Computed values

DFT-r2SCAN run on amorphous oxide of Ga and Zn in the atomic ratio 2:1, Ga atom (neighbours O at 1.90, 1.91, 1.98 and 1.98 Å; H at 1.59 Å; nearest metal Ga at 2.89 Å; 1.59 Å from the defect) at interstitial H (charge -1; as H on metal; nearest metals Ga at 1.6 Å, Ga at 2.5 Å, Zn at 2.6 Å, Ga at 2.9 Å and Ga at 3.1 Å) (remark: not checked against measurements; a learned potential made the glass; usually not the lowest form at this charge; without the cell's charged background, about 0.2 eV higher per unit of positive charge; with the core hole its sign may differ) finished: initial-state Ga 1s binding-energy shift (relative to its element's mean in the defect-free film) = -0.59 eV, initial-state Ga 1s binding-energy shift (relative to the same atom without the defect) = -0.74 eV
DD-PBE0 on r2SCAN geometries run on titanium interstitial in amorphous Al3O3N, εF = Eg/2, referenced to the VBM (remark: not checked against measurements; a learned potential made the glass) finished: most stable charge state = 3 e
DFT-r2SCAN run on rock-salt magnesium oxide, defect pair of a vacant O site and a Sc dopant on a Mg site, most stable geometry for each charge state (remark: not checked against measurements) finished: transition level above valence band (+1/0) = 4.92 eV, pressure coefficient of the transition level's height above the valence band (+1/0) = 8 meV/GPa, pressure coefficient of the transition level's depth below the conduction band (+1/0) = 53 meV/GPa
DFT-PBEsol run on Ru_5 on low-temperature (α) cristobalite SiO2(101), 4.9 Cl·nm⁻², most stable structure located, not reacted with the substrate (remark: the same calculation in r2SCAN+rVV10 missed its lab check; rests on an intact structure that is metastable against reacting with the surface; the heaped form may be barely stable, or a saddle) finished: energy per atom relative to the bulk metal = 3.44 eV, binding energy per atom against free atoms (positive if bound) = 4.32 eV
PW6B95-D3(BJ)//ωB97X-D3(BJ) run on gas-phase ligand exchange Pt(acac)2 + SiH(CH3)3 → PtH(acac) + Si(CH3)3(OC(CH3)(CHC(CH3)(O))), acac: acetylacetonate (remark: not checked against measurements; a run didn't converge) finished: transition-state enthalpy at 298 K (relative to the separated reactants, singlet path, step 2 of 2) = 50.2 kJ/mol
LAK on r2SCAN geometries run on amorphous oxide of Ga and Zn in the atomic ratio 1:2, O atom (bonded to 4 Zn; 3.00 Å from the defect) at interstitial H (charge -1; as a hydroxyl; nearest metals Zn at 2.2 Å, Zn at 2.4 Å, Zn at 2.4 Å, Zn at 2.5 Å and Zn at 2.6 Å) (remark: such values missed their lab check; a learned potential made the glass; metals trap two of the electrons, and in HSE06 such forms are almost never as stable as charge +1; includes a lasting rearrangement of the glass) finished: quadrupole coupling C_Q of ¹⁷O = -1.73 MHz
TASK run on interstitial chlorine near the interface between amorphous Al2O3 and the underlying amorphous InGa3Zn2O8, depth 1.3 Å in a-InGa3Zn2O8 from interface 2, q = +1: 1 Ga, 1 In and 1 Zn neighbours, q = -1: 1 Ga and 1 Zn neighbours (remark: one site in one model; a metastable level in HSE06; the glass itself may hold the carrier; includes a wider rearrangement of the stack; involves a charge at which the stack's own anions bond to each other; the defect moves or rebonds away from this site; not converged with the cell's size; the same calculation in HSE06 missed its lab check) finished: transition level above valence band of amorphous InGa3Zn2O8 (+1/0) = 0.96 eV
HSE06 ΔSCF on r2SCAN+rVV10 geometries run on pristine p(2×2)-reconstructed Si(100) with buckled dimers, N atom (in C4H12NSi; bonded to 2 C and Si, and to Si of the surface) of reacted SiH2(NEt2)2 (split into C4H12NSi (on Si) and C4H10N (on Si)), coverage = 0.42/nm2 (remark: not checked against measurements; other products may be lower) finished: core-level N 1s binding-energy shift (relative to N bonded to 2 C and Si in gaseous SiH2(NEt2)2) = 1.64 eV
HSE06 on r2SCAN geometries run on a-In–Ga–Zn–O with cation ratio In:Ga:Zn = 5:1:6, Zn atom (bonded to 5 O; 2.78 Å from the defect) at an O vacancy holding one H (charge -1; as H on metal; the missing O was bonded to 1 In and 2 Zn; nearest metals Zn at 1.9 Å, Zn at 2.0 Å, In at 2.4 Å, In at 2.7 Å and Zn at 2.8 Å) (remark: such values missed their lab check; a learned potential made the glass; metals trap two of the electrons, and in HSE06 such forms are almost never as stable as charge +1) finished: quadrupole coupling C_Q of ⁶⁷Zn = -23.7 MHz
HSE06 on r2SCAN geometries run on a-In–Ga–Zn–O with cation ratio In:Ga:Zn = 1:4:1, H atom (neighbours Ga at 1.80 Å (which has 4 O), In at 1.92 Å (4 O); nearest O at 2.46 and 2.50 Å) at interstitial H (charge -1; as H on metal; nearest metals Ga at 1.8 Å, In at 1.9 Å, Ga at 2.8 Å, Ga at 3.0 Å and Zn at 3.2 Å) (remark: such values missed their lab check, which had only other elements; a learned potential made the glass; usually not the lowest form at this charge; the sign means little, as η is near 1) finished: quadrupole coupling C_Q of ²H = 0.035 MHz, field-gradient asymmetry η = 0.91
ωB97X-D3(BJ) run on gas-phase ligand exchange Hf(N(CH3)2)4 + Al(CH3)2Cl → Hf(N(CH3)2)3Cl + Al(N(CH3)2)(CH3)2 finished: Hf-Cl distance (new bond in the first product) = 2.41 Å, Hf-Cl Mayer bond order (new bond in the first product) = 1.01, Hirshfeld charge on the Hf in the first product = 0.65 e, Al-N distance (new bond in the second product) = 1.78 Å, Al-N Mayer bond order (new bond in the second product) = 1.14, Hirshfeld charge on the Al in the second product = 0.57 e
optB88-vdW//rev-vdW-DF2 run on Al(CH3)2 adsorbed on Al/Co-terminated CoAl(110) precovered with 3.3 PF3 per nm², 0.91 nm² cell (remark: the same calculation in rev-vdW-DF2 missed its lab check on clean surfaces; an adsorbed state may be short-lived) finished: formation energy (against Al(s), CH4(g) and H2(g)) = -0.18 eV, change in adsorption energy from the clean surface (positive if weaker) = 0.03 eV